Computed values

Task: estimate the PBE+D3(BJ) result for a sheet of monoclinic Bi₃SbTe₆ (Cm) (2 layers).
Answer: theoretical band gap 0.49 eV

Task: estimate the HSE06@PBE result for trigonal SrCa₂F₆(101̄0) (P3̄m1) (6.8 Å film).
Answer: theoretical band gap 8.05 eV